compound & symmetry & case & functional & remark & formation energy [eV] \\
\hline
Mo2S2SeTe & P3m1, #156 & Mo_i^{0} defect, 24-atom cell, from the pure elements & LDA & doubtful: it includes the strain energy of another functional's geometry & 3.39 \\
FeSi-type CoSi & - & Co_Si^{0} defect, 32-atom cell, Si-rich & PBE & - & 3.21 \\
BaAg2O2 & I41/amd, #141 & Ag_i^{0} defect, 30-atom cell, from the pure elements & r²SCAN+rVV10 & - & 2.32 \\
ordered Al1.5Ga0.5O3 & Cm, #8 & Vac_O^{0} defect (site 2 of 6), 40-atom cell, from the pure elements & PBE & - & 6.10 \\
WTiSi2 & Pmm2 & neutral W vacancy, 32-atom cell, from the pure elements & r2SCAN & doubtful: it includes the strain energy of another functional's geometry & 1.55 \\
ordered Sn0.2Si0.8C & R3m, #160 & Sn_Si^{0} defect (site 3 of 4), 40-atom cell, from the pure elements & PET-OMat-S (machine-learned potential) & - & 2.64 \\
Re3MoO12 & P4/mmm, #123 & Vac_O^{0} defect (site 4 of 4), 32-atom cell, from the pure elements & PBEsol & - & 3.84 \\
MoVS2Te2 & P3m1, #156 & Mo_V^{0} defect, 24-atom cell, from the pure elements & SevenNet-0 (machine-learned potential) & doubtful: it includes the strain energy of another functional's geometry & 0.23 \\